First-principles data

We ran PBEsol ΔSCF on HSE06 geometries on a Si atom (bonded to 1 O at 1.61 Å, 1 Br at 2.23 Å and 2 Ge at 2.36 to 2.37 Å; bonded to the added Br; 0.4 Å into the Si0.75Ge0.25 from the Si0.75Ge0.25/SiO2 interface at the channel's lower face) at a Si dangling bond (backed by two Ge and one O) with added Br (charge 0; 0.6 Å into the amorphous SiO2 from the Si0.75Ge0.25/SiO2 interface at the channel's lower face) in a stack of HfO₂/SiO₂ on strained Si₀.₇₅Ge₀.₂₅(001) lattice-matched in plane to Si (remark: atoms' shifts narrowly missed their lab check; one small model of the interface; the alloy is an ordered stand-in; the frozen core made Si's shifts 12% too large in test molecules) and found that its Si 2p CLS vs. the same atom with the defect absent is 0.56 eV, its contribution of initial-state effects to the silicon 2p XPS shift compared with the same atom without the defect is 0.68 eV and its core-hole screening contribution to the Si 2p shift with respect to the same atom in the absence of the defect is -0.12 eV.
When a missing O atom near the interface of Al-doped HfO₂/SiO₂ on an Si(001) substrate (2.3 Å into the amorphous SiO2 from interface 2, the first interface of SiO2 with HfO2, total charge 0, reaction: Si-Si + H2 → Si-H + H-Si) is calculated with HISS (remark: one path at one site in one model; an end point may not be fully relaxed; the path dips below its start; not checked against measurements), the initial-state energy on the reaction path, measured from the bare neutral site and isolated H₂ is 0.06 eV.
When the etch step (*N)3Si(NH2) + HF(g) + HF(g) → (*N)3SiF + HF(g) + NH3(g) (HF replacing NH2, with a second HF as the proton's relay) on amorphous Si3N4 with 4.3 NH2 and 4.3 NH per nm² (starting geometry around one Si atom: Si-N bonds of 1.73, 1.73, 1.79 and 1.79 Å, in a cell of 1.16 nm²) is calculated with r2SCAN+rVV10 (remark: not checked against measurements; its edge-sharing tetrahedra may be unusually reactive; one patch of a glass that a learned potential made; one site of one small amorphous model; the surface is metastable, as it has a lower form), the net reaction energy including product desorption, relative to the separated reactants is -1.09 eV, the energy of the adsorbed products relative to the separated reactants, before desorption is -2.05 eV and the energy to desorb both gaseous products is 0.95 eV.
When a Zn atom (bonded to 4 O; 3.41 Å from the defect) at an O vacancy holding one H (charge +1; as H on metal; the missing O was bonded to 2 Ga and 1 Zn; nearest metals Ga at 1.7 Å, Zn at 2.0 Å, Ga at 2.5 Å, Zn at 2.9 Å and Ga at 3.1 Å) in amorphous Ga-Zn-O with Ga:Zn = 2:1 is calculated with LAK on r2SCAN geometries (remark: such values missed their lab check; a learned potential made the glass; includes a lasting rearrangement of the glass), the electric quadrupole interaction constant C_Q(⁶⁷Zn) is -21.3 MHz.
We ran ωB97M-V/SMD//B3LYP-D4 on the second transition state in the aqueous cleavage of the Si-N bond of Si(OH)3-NHSi(NH2)3 (a cluster model of silicon nitride) by water (helped by H3PO4) (3 further explicit waters, etchant at 1 mol/L, associative path; at this point: H transfer) and found that its Si-N WBO (bond to leaving group) is 0.70, its central Si atomic charge (IAO) is 1.83 e and its IAO atomic charge on the departing N atom is -1.19 e.
When Ag on Ge's site at the Lomer edge dislocation in Ge (space group Fd-3m) (Burgers vector 1/2⟨110⟩, line along ⟨110⟩, glide plane (001), core structure: 5/7 ring, one defect per 16.1 Å of line) is calculated with r2SCAN (remark: the crystal between the cell's cores is strongly sheared), the d_NN(Ag) at the dislocation core, q = -1 is 2.51 angstrom, the Löwdin charge on Ag at the dislocation core in charge state -1 is 0.70 e, the distance from the dislocation core center to the most stable site, q = -1 is 4.9 angstrom and the percentage excess in Voronoi volume, in the pristine core, at its preferred site in charge state -1 is 2.5 %.
When an O atom (bonded to 4 Zn; 3.29 Å from the defect) at an O vacancy holding one H (charge +1; as H on metal; the missing O was bonded to 1 In and 2 Zn; nearest metals Zn at 1.7 Å, Zn at 1.7 Å, Zn at 2.8 Å, In at 3.0 Å and In at 3.3 Å) in amorphous 1:1:4 indium-gallium-zinc oxide is calculated with LAK on r2SCAN geometries (remark: such values missed their lab check; a learned potential made the glass; includes a lasting rearrangement of the glass), the ¹⁷O C_Q is 2.44 MHz.
We ran r2SCAN ΔSCF on r2SCAN+rVV10 geometries on an O atom (in CO; bonded to C; one of 2 alike) of the adsorbed product of the step Co(C5H5)(CO)* → Co(C5H5)* + CO* (earlier: CoCp(CO)2 dissociates at its bond to CO) on bare Pt(111) surface (surface coverage 0.94 nm⁻²) (remark: not checked against measurements; the program warned about the relaxation's electronic state; the product may have lower forms) and found that its ΔE_B(O 1s) + Φ(adsorbate-free surface), relative to gaseous (C5H5)Co(CO)2, O bonded to C is -2.85 eV, its initial-state part of the O 1s shift (relative to O bonded to C in gaseous CoCp(CO)2, after adding the adsorbate-free surface's work function) is 0.21 eV and its final-state (screening) part of the O 1s shift (relative to O bonded to C in gaseous CoCp(CO)2, after adding the adsorbate-free surface's work function) is -3.06 eV.
When the V_N–C complex in orthorhombic MoN (molybdenum mononitride) (space group Pnma) (C coordinated by 6 Mo) is calculated with PBEsol on rescaled r2SCAN geometries (remark: not checked against measurements), the vacancy trapping energy of interstitial carbon neglecting zero-point energy (positive when trapping is favorable) is 4.57 eV and the vacancy trap binding energy for the carbon interstitial (attraction positive, r2SCAN ZPVE included) is 4.57 eV.
When polar orthorhombic (Pca21) HfO2 with Y on 6.25% of the cation sites and V on 6.25% of the cation sites (stress-free, one quasi-random Hf28Y2V2O64 cell, single domain, axis 1 the long one and 3 along the polarization as counted from fluorite) is calculated with PBEsol (remark: not checked against measurements), the d31 piezoelectric coefficient is -5.2 pm/V, the d32 piezoelectric coefficient is -2.3 pm/V, the d15 piezoelectric coefficient is 3.0 pm/V and the d24 piezoelectric coefficient is 8.6 pm/V.
When a Ga atom (bonded to 4 O; 3.12 Å from the defect) at an O vacancy (charge +2; the missing O was bonded to 1 Ga and 3 Zn; nearest metals Zn at 2.1 Å, Zn at 2.3 Å, Zn at 2.5 Å, Ga at 3.1 Å and Zn at 3.3 Å) in amorphous Ga-Zn oxide (Ga:Zn = 1:2) is calculated with HSE06 on r2SCAN geometries (remark: such values missed their lab check; a learned potential made the glass; includes a lasting rearrangement of the glass), the ⁷¹Ga quadrupolar coupling constant C_Q is 37.7 MHz.
We ran HSE06 on substitutional N on an O site near the amorphous SiO₂/amorphous InGaZnO₄ interface (0.8 Å deep in the a-InGaZnO₄ layer measured from interface 1, bonded to 1 Ga, 1 In and 1 Si) (remark: one site in one model; a metastable level; the glass itself may hold the carrier; includes a wider rearrangement of the stack; not converged with the cell's size; this method missed its lab check) and found that its +2/+1 trap level above the valence band edge of amorphous SiO₂ is 2.38 eV and its depth of the (+2/+1) defect level below the conduction band edge of amorphous SiO₂ is 5.09 eV.
We ran r2SCAN+rVV10 on the reaction 1/2 Cl2(g) → Cl(surface) on initially bare Ta(110), after adsorbing 1.1 Cl per nm² (0.92 nm² cell) (remark: this method missed its lab check) and found that its mean energy change of the reaction on going from zero to this coverage is -3.73 eV.
We ran r2SCAN ΔSCF on r2SCAN+rVV10 geometries on a C atom (bonded to H and C, and to O of the surface) of intact adsorbed C2H2 on monoclinic HfO₂(1̄11) hydroxylated to 2.3 bridged and 2.3 terminal OH groups/nm² (surface coverage 0.76 nm⁻²) (remark: its lab check passed, but had no case like this; a bond of the surface opens) and found that its binding energy E_b of the carbon 1s level with respect to the vacuum level of the surface without adsorbates (calibrated to one measured line) is 290.49 eV.
We ran ωB97X-D3(BJ) on the gas-phase ligand exchange TiH2I2 + BH3 → TiH3I + BH2I and found that its bond length r(Ti–I) (reactant 1, reacting bond) is 2.50 angstrom, its Ti–I Mayer bond order in the first reactant (reacting bond) is 1.24, its Hirshfeld atomic charge on titanium in reactant 1 is 0.34 e, its R_B–H (reacting bond in reactant 2) is 1.20 angstrom, its Mayer bond index for the B-H bond that reacts in the second reactant is 0.98 and its Hirshfeld charge on B in the second reactant is 0.18 e.
When the formation of [Ce(C₂H₃O₃)(H₂O)₇]²⁺ from [Ce(H₂O)₈]³⁺ and C₂H₃O₃⁻ in aqueous solution with release of H₂O (ligand, in any protonation state: glycolate) is calculated with r2SCAN-D4/SMD//B3LYP-D4 with no outer waters (remark: the same calculation in ωB97M-V/SMD missed its lab check; the method's mean absolute error on like measurements is 10.1 log units; Ce's f orbital was held fixed, which can move it by several kJ/mol), the log10 of the association constant at 25 °C is 6.0.